Simulation summary

formula	case	method	remark	result
SiO₂/4H-SiC stack with (0001) and (000-1) interfaces (model 2)	O atom (bonded to 2 Si at 1.63 to 1.64 Å with an angle of 125°; 3.1 Å from the defect's centre; 2.6 Å into the amorphous SiO2 from the interface at the Si face (0001) of 4H-SiC) at a Si dangling bond (backed by three C) with added F (charge 0; 0.1 Å into the 4H-SiC from the interface at the Si face (0001) of 4H-SiC) in a stack	PBEsol ΔSCF on HSE06 geometries	atoms' shifts narrowly missed their lab check; one small model of the interface	O 1s core-level shift relative to the same atom in the defect-free structure -0.12 eV; O 1s initial-state shift referenced to the same atom without the defect -0.19 eV; final-state component of the O 1s CLS vs. the same atom in the defect-free cell 0.07 eV
ZnO (wurtzite), Li content 4.17% and Y content 4.17% of cation sites	cell and ions relaxed to zero stress, single Zn₄₄Li₂Y₂O₄₈ SQS cell	PBEsol	not checked against measurements	low-frequency dielectric constant for E ⊥ c, clamped cell 9.74; static dielectric constant along c at fixed strain 11.12